First-principles data

## HfZr2SnS8 (space group C2/m), on the lattice of HfTi2SnS8
DFT-HSE06 results
calculated smallest direct gap: 0.193 eV